Computed values

HSE06@PBE gives a (11-20)-oriented HgMgSeTe surface in R3m (4.4 Å film) a computed smallest direct gap of 2.824 eV.
DFT-PBE gives a (010)-oriented GeSiO4 surface in Cmmm (9.3 Å film) an ionization energy of 7.53 eV.
r²SCAN+D3(BJ) predicts that a neutral hydrogen interstitial defect in Mo2W2S5Se3 in P3m1 (36-atom cell) has a largest shift of a host atom of 0.057 Å.
PBE+D3 predicts that GaAlP2 in Pmc21 (remark: doubtful: it includes the strain energy of another functional's geometry) has a formation energy of -0.53 eV per atom.
DFT-PBE gives a neutral selenium antisite on the bismuth site in BiLiSe2 in R-3m (28-atom cell) a mean outward shift of the defect site's first shell of neighbours of -0.178 Å and a largest shift of a host atom of 0.182 Å.
GFN1-xTB (tight binding) gives Ga6InAlN8 in Cm a volume of 13.3 Å³ per atom.
DFT-PBEsol gives a (10-10)-oriented MoWC2 surface in P-3m1 (7.6 Å film) a work function of 4.76 eV.
PBE0 gives a chlorine atom occupying a sulfur lattice site in Ga2SeS in P-6m2 (1 in 8) (remark: doubtful) a net spin moment of the cell of 0.500 μB and a largest spin moment on one atom of 0.041 μB.